Computed values

## trigonal Cu5NiRh4 in P3m1, No. 156
r²SCAN+rVV10 results
remark: doubtful
net moment: 0.15 μB/atom

## tetragonal Ni2Pd9Se in P4/mmm, No. 123
GGA-PBEsol results
theoretical band gap: 0.00 eV

## BN in F-43m
DFT-LDA results
theoretical band gap: 4.36 eV
lab value: band gap = 6.4 eV (zincblende, 300 K)

## orthorhombic Lu2SSe2 in Imm2, No. 44
GGA-PBEsol results
remark: doubtful: it relaxed to a cell whose proportions differ from the given one's by over 8%
energy relative to the Immm order: -5.315 meV/atom